First-principles data

Task: estimate the r2SCAN result for a (114)-oriented SrZnBi₂ surface (space group I4/mmm, No. 139).
Answer: surface energy 0.5 J/m²

Task: estimate the G0W0@r²SCAN result for ZrO2 (space group Pca21).
Answer: computed least direct gap by G0W0, before the exciton 5.97 eV

Task: estimate the r²SCAN+rVV10 result for a (213)-oriented PbZrO$_{4}$ surface (space group I4$_{1}$/a).
Answer: surface energy 1.4 J/m²

Task: estimate the PBEsol result for Ta$_{5}$N$_{6}$ (space group P6$_{3}$/mcm).
Answer: shear modulus 186 GPa and Young's modulus 465 GPa

Task: estimate the r2SCAN result for a (110)-oriented surface of CoGe$_{2}$ (cobalt digermanide) (space group Fm$\bar{3}$m) (without spin polarization).
Answer: work function 4.8 eV

Q: What does r2SCAN give for a (11$\bar{2}$3)-oriented Zr$_{2}$NiAl$_{3}$ surface (space group R$\bar{3}$m)?
A: The surface energy is 1.9 J/m².

Q: What does Boltzmann equation in r²SCAN+U, with O's mass set to 55 give for CoMn$_{2}$O$_{4}$ (cobalt manganite) (space group I4$_{1}$/amd) (temperature: 300, mass of: O, mass: 55.0) (remark: without scattering by spins)?
A: The mean lattice thermal conductivity at 300 K by the Boltzmann equation in r2SCAN+U, with one element's mass changed is 14.15 W/(m K), the lattice thermal conductivity in its best direction at 300 K by the Boltzmann equation in r2SCAN+U, with one element's mass changed is 16.35 W/(m K), the lattice thermal conductivity in its worst direction at 300 K by the Boltzmann equation in r2SCAN+U, with one element's mass changed is 9.73 W/(m K), the ratio of the best direction's lattice thermal conductivity to the worst's at 300 K by the Boltzmann equation in r2SCAN+U, with one element's mass changed is 1.68, the mean lattice thermal conductivity with one isotope of each element at 300 K by the Boltzmann equation in r2SCAN+U, with one element's mass changed is 14.16 W/(m K) and the lattice thermal conductivity along a at 300 K by the Boltzmann equation in r2SCAN+U, with one element's mass changed is 16.35 W/(m K).

Q: What does Boltzmann equation in r²SCAN+rVV10 give for Ag$_{2}$CdSnTe$_{3}$S (space group Cm)?
A: The share of the lattice thermal conductivity that is tunnelling between modes at 300 K by the Boltzmann equation in r2SCAN is 14.00 %, the ratio of the best direction's lattice thermal conductivity to the worst's at 300 K by the Boltzmann equation in r2SCAN is 1.35, the lattice thermal conductivity in its worst direction at 300 K by the Boltzmann equation in r2SCAN is 0.57 W/(m K), the mean width of the phonons, as a share of their frequency, in r2SCAN with dispersion forces at 300 K is 6.4 % and the mean lattice thermal conductivity at 300 K by the Boltzmann equation in r2SCAN is 0.68 W/(m K).

Task: estimate the r2SCAN result for Mg3Os2P2 (space group Cmcm).
Answer: computed band gap 0.0 eV

Task: estimate the r²SCAN+rVV10 result for the (101) surface of HfAs2 (space group Pnma).
Answer: surface energy 1.4 J/m²

Task: estimate the r2SCAN result for Sc3AsTe2 (space group C2/c).
Answer: magnetic moment 0.0 μB per atom

Q: What does r2SCAN give for ordered Mg$_{0.5}$Hg$_{0.5}$GeP$_{2}$ (space group I$\bar{4}$)?
A: The formation energy is -0.2 eV per atom.

Q: What does Meep, on r²SCAN give for LiFeP (space group P4/nmm)?
A: The contrast of the mask's dense lines is 97.6 % and the mask's difference in best focus between two pitches is 5.8 nm.

Q: What does r2SCAN give for the (210) surface of PtSnTe (space group P213)?
A: The surface energy is 0.9 J/m².

Q: What does HSE06 give for Ag$_{2}$AsS$_{2}$ (space group Pc)?
A: The computed least direct gap is 1.38 eV.

Q: What does r²SCAN+rVV10 give for TeSeCl (space group C2/m)?
A: The formation energy is -0.3 eV per atom.

Q: What does r2SCAN give for the (101) surface of Li2CdCl4 (space group Imma)?
A: The surface energy is 0.2 J/m².

Task: estimate the r²SCAN+rVV10, at 300 K with vibrations result for Sr$_{2}$CdP$_{2}$ (space group Cmc2$_{1}$).
Answer: volume at 300 K with vibrations by r2SCAN 27.07 Å³ per atom

Task: estimate the r2SCAN result for Sr3MoO6 (space group R-3).
Answer: lattice thermal conductivity along a at 300 K by the Boltzmann equation in r2SCAN 5.64 W/(m K), lattice thermal conductivity along b at 300 K by the Boltzmann equation in r2SCAN 5.64 W/(m K), lattice thermal conductivity along c at 300 K by the Boltzmann equation in r2SCAN 4.60 W/(m K), free path beyond which half of the heat is carried at 300 K by the Boltzmann equation in r2SCAN 69.0 nm, mean lattice thermal conductivity with one isotope of each element at 300 K by the Boltzmann equation in r2SCAN 5.31 W/(m K) and share of the heat-carrying phonons' scattering that is by four-phonon collisions at 300 K by the Boltzmann equation in r2SCAN 3.9 %

Task: estimate the an optimally tuned hybrid with spin-orbit coupling result for Sr$_{2}$Pb$_{3}$O$_{8}$ (space group C2/m).
Answer: computed band gap 2.9 eV

Q: What does r2SCAN give for Y$_{2}$Zr$_{2}$N$_{3}$ (space group R$\bar{3}$m)?
A: The volume is 15 Å³ per atom.

Q: What does r2SCAN give for FeNi$_{8}$ (space group I4/mmm)?
A: The density is 9.13 g/cm³, the energy above competing phases is -3 meV/atom, the cohesive energy is 4.71 eV/atom and the states at Fermi level is 0.64 per eV per atom.

Task: estimate the r2SCAN result for MoPd$_{7}$ (space group I4/mmm).
Answer: bulk modulus 199 GPa

Task: estimate the r²SCAN+rVV10 result for CaSn4Te5 (space group R-3m).
Answer: volume 32 Å³ per atom

Q: What does r2SCAN give for ScHfSbO$_{6}$ (space group P312)?
A: The magnetic moment is 0.0 μB per atom.

Q: What does r2SCAN give for scheelite-type bismuth(III) arsenate?
A: The density is 7.60 g/cm³, the energy above competing phases is -136 meV/atom and the cohesive energy is 4.18 eV/atom.
In the lab, BiAsO4 (I41/a) shows a density of 7.64 g/cm³ (tetrarooseveltite, scheelite type, from X-ray cell).

Task: estimate the r²SCAN+U result for MnInTeO$_{6}$ (space group Pc).
Answer: formation energy -1.6 eV per atom

Task: estimate the r²SCAN+rVV10 result for GeSbS (space group P$\bar{1}$).
Answer: bulk modulus 21 GPa

Q: What does r²SCAN+rVV10 give for Ag$_{2}$CdSiTeS$_{3}$ (space group Cm)?
A: The volume is 24 Å³ per atom.

Task: estimate the HSE06 result for Al$_{6}$S$_{7}$ (space group P2$_{1}$/m).
Answer: computed band gap 0.7 eV

Task: estimate the HSE06 result for Ca$_{3}$(AsO$_{4}$)$_{2}$ (tricalcium arsenate) (space group P2$_{1}$/c).
Answer: computed least direct gap 5.59 eV

Q: What does r2SCAN give for antiperovskite Fe$_{3}$NiN?
A: The width of the hyperbolic range of photon energy is 0.00 eV, the chroma C* is 4, the lightness L* is 74.5, the redness a* is -4, the yellowness b* is 0.0 and the least plasma energy over polarisations is 3.68 eV.